| Compound | Symmetry | Method | Formation energy [eV per atom] |
|---|---|---|---|
| LiZn2AlSe4 | I-42m | DFT-HSE06 | -1.05 |
| Pt₂NiGe | Fmmm | DFT-PBEsol | -0.37 |